Calculated properties

Q: What does r2SCAN+rVV10 give for the reaction O-SiH(NMe2)2* + OH → O-SiH(NMe2)(OH)* + NMe2 (ligand's substitution by a radical; following O-H* + SiH(NMe2)3 → O-SiH(NMe2)2* + HNMe2; the grafted Si is bonded to one O of the surface) on α-cristobalite SiO2(101) with 4.9 single silanols per nm² (1.63 nm² cell)?
A: The length of the new Si-O bond in the product is 1.64 Å.